According to r2SCAN, Au2GaBi intermetallic [C2/m] has a width of the hyperbolic region of 0.00 eV and a mean imaginary dielectric constant ε₂ due to interband transitions at wavelengths of 800 to 2500 nm of 51.